Calculated properties

According to RPBE, a single Ru adatom on the Cu(100) surface alloy with 25 at.% Mg in the outermost layer (remark: the same calculation in r2SCAN+rVV10 missed its lab check on metal adatoms; the adatom is metastable, as it's lower once it enters or rearranges the surface; the added element's arrangement is assumed) has an adatom binding energy relative to the free atom (negative = bound) of -3.322 eV.